Formula, System, Functional, Remark, Initial-state energy relative to the isolated neutral dangling bond and gas-phase H₂ [eV], Energy of the transition state with respect to the neutral dangling bond plus free H₂ [eV], "E_FS − E(DB⁰) − E(H₂, gas) [eV]"
"threefold-coordinated Ge atom with one dangling bond and three Ge neighbours, near the interface between GeO₂ and Ge(111)", "0.9 Å into the Ge from interface 2, total charge 0, reaction: Ge• + H2 → Ge-H + H", HSE06, "one path at one site in one model; the released atom ends up bonded, not free; not checked against measurements", 0.14, 1.56, 0.77